Calculated properties

## MgSnN2 (110) (I-42d, no. 122), film thickness 8.5 Å
HSE06 results
surface energy γ: 1.8 J m-2

## Ba2As (100) (I4/mmm, no. 139), film thickness 4.9 Å
HSEsol results
remark: doubtful: it includes the strain energy of another functional's geometry
surface energy γ: 0.2 J m-2

## AuAg (10-10) (P-3m1, no. 164), film thickness 9.9 Å
MACE-MPA-0 (machine-learned potential) results
remark: doubtful: the cells may differ in a second way, such as a distortion that only some of them made, so their differences needn't come from the stated change
surface energy γ: 0.7 J m-2

## clinopyroxene CaZnGe2O6 (001), film thickness 5.2 Å
PET-OMat-S (machine-learned potential) results
surface energy γ: 0.7 J m-2

## CaCu2In (001) (Pmma, no. 51), film thickness 21.5 Å
HISS results
remark: doubtful: it includes the strain energy of another functional's geometry
surface energy γ: 0.7 J m-2

## ZnMoN2 (11-20) (P6_3/mmc, no. 194), film thickness 4.3 Å
SG4 results
remark: doubtful: it includes the strain energy of another functional's geometry
surface energy γ: 2.7 J m-2

## Mg2PtSn (110) (P4/mmm, no. 123), film thickness 4.4 Å
r2SCAN results
surface energy γ: 0.9 J m-2

## Ti5MnPt6 (001) (Immm, no. 71), film thickness 17.6 Å
r2SCAN results
remark: doubtful
surface energy γ: 2.2 J m-2

## YTaAl (100) (P4/nmm, no. 129), film thickness 6.1 Å
HSE12 results
remark: doubtful: it includes the strain energy of another functional's geometry
surface energy γ: 1.9 J m-2

## Co2Pt2Ni7 (100) (C2/m, no. 12), film thickness 11.4 Å
PBEsol results
surface energy γ: 2.7 J m-2

## YIrSi3 (I4mm), (100) surface, 8.3 Å film
r2SCAN results
surface energy γ: 1.3 J m-2

## SrZn3 (100) (C2/m, no. 12), film thickness 10.6 Å
PBEsol results
surface energy γ: 0.8 J m-2

## Heusler HfPd2Sn (Fm-3m), (110) surface, 6.9 Å film
optB88-vdW results
remark: doubtful: it includes the strain energy of another functional's geometry
surface energy γ: 1.3 J m-2

## Ag5Cu2 (101) (I4/mmm, no. 139), film thickness 11.3 Å
r2SCAN+SOC results
remark: doubtful: it includes the strain energy of another functional's geometry
surface energy γ: 1.2 J m-2

## KLaSSe (11-20) (R3m, no. 160), film thickness 8.6 Å
GAM results
remark: doubtful: it includes the strain energy of another functional's geometry
surface energy γ: 0.5 J m-2

## L12 Fe3Ni (111), film thickness 8.0 Å
rVV10 results
remark: doubtful: it includes the strain energy of another functional's geometry
surface energy γ: 2.4 J m-2

## Lu2BiO2 (101) (I4/mmm, no. 139), film thickness 3.6 Å
HSE06 results
remark: doubtful: it includes the strain energy of another functional's geometry
surface energy γ: 0.9 J m-2

## CaPdAgZn (R3m), (11-20) surface, 8.8 Å film
r2SCAN+SOC results
surface energy γ: 1.0 J m-2

## TlFeSe2 (C2/m), (100) surface, 15.4 Å film
r2SCAN results
remark: not the ground state; doubtful: it includes the strain energy of another functional's geometry
surface energy γ: 0.2 J m-2

## ScSe2 (001) (C2/m, no. 12), film thickness 20.9 Å
r2SCAN+rVV10 results
surface energy γ: 0.5 J m-2

## Hf3Si2 (100) (P4/mbm, no. 127), film thickness 7.0 Å
SevenNet-0 (machine-learned potential) results
surface energy γ: 2.3 J m-2

## Sc3MnAl3Si2 (P-62m), (10-10) surface, 22.8 Å film
SevenNet-0 (machine-learned potential) results
remark: not the ground state
surface energy γ: 1.4 J m-2

## Mn3FeNi2 (P4/mmm), (110) surface, 4.0 Å film
MEAM (force field) results
surface energy γ: 1.4 J m-2

## TaAlB (001) (Cmcm, no. 63), film thickness 6.2 Å
r2SCAN+SOC results
remark: doubtful: it includes the strain energy of another functional's geometry
surface energy γ: 2.6 J m-2

## Zn3Se2Te (I-4m2), (100) surface, 4.1 Å film
LDA results
remark: doubtful: it includes the strain energy of another functional's geometry
surface energy γ: 0.4 J m-2

## TaW2Mo4 (110) (I4mm, no. 107), film thickness 4.5 Å
PET-MAD-S 1.6 (machine-learned potential) results
surface energy γ: 3.0 J m-2

## Mo2CoNiSi2 (R3m), (11-20) surface, 5.8 Å film
LDA results
remark: doubtful: it includes the strain energy of another functional's geometry
surface energy γ: 2.3 J m-2

## TiTa5 (001) (P2_1/m, no. 11), film thickness 16.0 Å
HSE06 results
remark: doubtful: it includes the strain energy of another functional's geometry
surface energy γ: 2.9 J m-2

## Co5GaAl4 (101) (P4/mmm, no. 123), film thickness 11.1 Å
PBEsol results
surface energy γ: 2.9 J m-2

## Ga5Al7 (100) (C2/m, no. 12), film thickness 19.7 Å
r2SCAN+D4+SOC results
remark: doubtful: it includes the strain energy of another functional's geometry
surface energy γ: 0.9 J m-2

## CsSrCl3 (P4/mbm), (100) surface, 15.5 Å film
r2SCAN+D3(BJ) results
remark: doubtful: it includes the strain energy of another functional's geometry
surface energy γ: 0.3 J m-2

## InGa2AlSe6 (C2/c), (001) surface, 9.8 Å film
PET-OMat-S+D3(BJ) (machine-learned potential) results
surface energy γ: 0.5 J m-2